## isolated Co atom on the clean (101̄0) surface of wurtzite-phase ZnO, prior to any reaction with the substrate
PBEsol results
remark: the same calculation in r2SCAN+rVV10 missed its lab check
atomic binding energy to the surface, referenced to the atom in vacuum (positive if bound): 3.03 eV

## isolated Al adatom on single-layer MoTe₂, prior to any reaction with the substrate
r²SCAN+rVV10 results
remark: this method missed its lab check
atomic binding energy to the surface, referenced to the atom in vacuum (positive if bound): 1.44 eV

## single Zn adatom on the hydroxylated (0001) surface of α-Al₂O₃, 15.3 bridging OH groups per square nanometre, prior to any reaction with the substrate
rev-vdW-DF2 results
remark: the same calculation in r2SCAN+rVV10 missed its lab check
atomic binding energy to the surface, referenced to the atom in vacuum (positive if bound): 0.18 eV

## one adsorbed Mg atom on an Cu(100) substrate, prior to any reaction with the substrate
RPBE results
remark: the same calculation in r2SCAN+rVV10 missed its lab check
atomic binding energy to the surface, referenced to the atom in vacuum (positive if bound): 1.34 eV

## a single Au adatom on monolayer 1T-PtSe2, unreacted with the surface
rev-vdW-DF2 results
remark: the same calculation in r2SCAN+rVV10 missed its lab check
atomic binding energy to the surface, referenced to the atom in vacuum (positive if bound): 1.47 eV

## individual magnesium adatom on the surface of monolayer 1T-SnS₂, adsorbate–surface reactions permitted
rev-vdW-DF2 results
remark: the same calculation in r2SCAN+rVV10 missed its lab check; it reacts with the surface, and a lower structure may well be missing
atomic binding energy to the surface, referenced to the atom in vacuum (positive if bound): 2.22 eV

## single rhodium atom supported on bare m-ZrO₂(1̄11), prior to any reaction with the substrate
rev-vdW-DF2 results
remark: the same calculation in r2SCAN+rVV10 missed its lab check; rests on an intact structure that is metastable against reacting with the surface
atomic binding energy to the surface, referenced to the atom in vacuum (positive if bound): 2.93 eV

## atomic Nb on single-layer graphene (isolated adatom), prior to any reaction with the substrate
PBEsol results
remark: the same calculation in r2SCAN+rVV10 missed its lab check; the program warned about an electronic state
atomic binding energy to the surface, referenced to the atom in vacuum (positive if bound): 1.99 eV